r2SCAN+rVV10 gives TlAuS (Pnma, no. 62) a shear modulus of 4.8 GPa and a Young's modulus of 13.8 GPa.